{"compound": "BaNb5O8", "space_group": "P4/m", "system": "neutral Ar interstitial, 28-atom cell", "method": "PBEsol", "density of states within about 0.4 eV of the Fermi energy [states/eV per atom]": 0.197}